Simulation summary

Crystal; Space group; Theory; D(E) averaged from about 0.4 eV below to about 0.4 eV above E_F [states/eV per atom]
monoclinic Ni2Si3SnSr2; Cm, no. 8; optB86b-vdW; 0.458